the study of a defect (r2SCAN+rVV10, against HSE06's band edges) gives the Ca_{K} defect in Au5K2Cs6Br3 (P4/mmm) a mid-gap defect formation energy in the most favourable chemical-potential limit of 0.07 eV.

r²SCAN predicts that V5O20P3 (P4/n) has a shear modulus of 40 GPa and an elastic modulus (E) of 91 GPa.

r²SCAN gives the (10-10) surface plane of Al2GaRh (P63/mmc) a γ_surf of 1.03 J/m2.

HSE gives ZnCu10NiGe4 (P21/m) an enthalpy of formation of -0.05 eV per atom.

an optimally tuned hybrid (PBE-based) predicts that beta-GaInO3 has a tuned SR EXX fraction of 25.9 % and a spread Ω of the Wannier function used in the optimal tuning of 1.07 Å².

r2SCAN+rVV10 gives K3TaO8 (I-42m) a net magnetic moment μ of 0.00 μ_B/atom.

B3LYP gives Cu32CaSr15O32 (C2) a net magnetic moment μ of 0.00 μ_B/atom.

r2SCAN+rVV10, against HSE06's band edges predicts that Ge on As's site in Al5As3Se3 (Pmc21) has an acceptor level above the VBM of 0.67 eV, a depth of the defect's deepest level from the nearer band edge of 0.67 eV and an acceptor PL peak energy of 1.92 eV.

HSE gives LiRbO2 (P21/m) a calculated band gap of 4.36 eV.

r²SCAN gives the (312) surface of FeGe2 (I4/mcm) a work function φ of 4.41 eV.

r²SCAN predicts that Ti2ZrScN4 (R-3m) has a bulk modulus of 262 GPa.

r²SCAN predicts that the (0001) surface of Hg4Hf5N4 (R-3m) (remark: on (0001), next to Hg) has a dissociative adsorption barrier of gas-phase H2 (r2SCAN) of 2 eV, a r2SCAN energy of H2 fragments coadsorbed on neighboring sites of 1.50 eV and an E_TS for H2 dissociation in r2SCAN of 2.00 eV.

r²SCAN predicts that BiLaO4 (P21/c) has a D_calc of 7.64 g/cc, an energy relative to competing phases of -15 meV atom⁻¹ and a cohesion energy of 5.10 eV per atom.

r2SCAN+rVV10 gives Sn3SrNaGeAs4 (R3m) a calculated band gap of 0.00 eV.

evGW0 gives BeSc2S4 (Pnma) a calculated band gap of 3.69 eV.

r²SCAN predicts that ZrGaCl (P4/nmm) has an enthalpy of formation of -1.01 eV per atom.

r²SCAN predicts that HfScLi2N3 (P21/m) has a net magnetic moment μ of 0.00 μ_B/atom.

r²SCAN gives Zn2La4KGeAsO5 (P21/m) a mean surface energy of the equilibrium morphology of 0.61 J/m2, a surface area fraction of the dominant form on the equilibrium crystal shape of 32 %, an equilibrium morphology flatness of 1.49, an equilibrium crystal shape (ECS) elongation of 1.03, an ECS sphericity of 0.86 and a nanoparticle formation energy (size 5 nm) of -2.326 eV per atom.

r2SCAN+rVV10 gives the (110) surface plane of VTaO4 (P-421m) an IP of 5.34 eV.

rev-vdW-DF2 predicts that TlMgAs (R-3m) has an enthalpy of formation of -0.36 eV per atom.

r2SCAN+U+rVV10 predicts that α-MnC2O4·2H2O has a bulk modulus of 32 GPa.

r2SCAN+U+rVV10 gives CoSc2O4 (Fd-3m) a mean atomic volume of 11.9 Å³/atom.

r2SCANh gives Sn2BiYO7 (Imma) an enthalpy of formation of -2.22 eV per atom.

r²SCAN gives the (101) surface plane of Zn3Ni2Zr (Imm2) (spin polarization neglected) a γ_surf of 1.60 J/m2.